Simulation summary

Crystal & Symmetry & Theory & Remark & ω_max(Γ) [cm^-1] \\
\hline
TiTaFeNi & F-43m & PBEsol & without LO-TO splitting & 251 \\
α-Na2UO4 & - & PBEsol & without LO-TO splitting & 747 \\
FeIrNiGa & F-43m, No. 216 & SevenNet-0 (machine-learned potential) & without LO-TO splitting & 201 \\
FePt2Ag & P4/mmm, No. 123 & r2SCAN+rVV10 & without LO-TO splitting & 247 \\
Ni3Mn3Ga2 & Pmmm, No. 47 & MACE-MPA-0 (machine-learned potential) & not the ground state; doubtful: it relaxed to a cell whose proportions differ from the given one's by over 8%; without LO-TO splitting & 264 \\
FeCo3Ni3 & R3m, No. 160 & SevenNet-0 (machine-learned potential) & without LO-TO splitting & 311 \\
Sn4N & Cmce, No. 64 & MACE-MPA-0 (machine-learned potential) & without LO-TO splitting & 146 \\
HfIr5Sn4 & P4/mmm, No. 123 & PET-OMat-S (machine-learned potential) & without LO-TO splitting & 169 \\